With ωB97M(2) with measured sublimation enthalpies, we obtain for the reaction Ru(C2H5)Cp(CO)2(g) + 5 NH3(g) → Ru(s) + C2H4(g) + 5 HCN(g) + 2 CO(g) + 8 H2(g) (remark: the same calculation in ωB97M-V missed its lab check) a ΔH_rxn(298 K) of 10.37 eV.
Calculations on the gas-phase dissociative ionization e⁻ + MnCp(NH2) → MnCp + NH2⁺ + 2 e⁻ with PBE0-D3(BJ)//ωB97X-D3(BJ) (remark: not checked against measurements) yield a thermodynamic energy threshold E_thr at 0 K of 14.27 eV.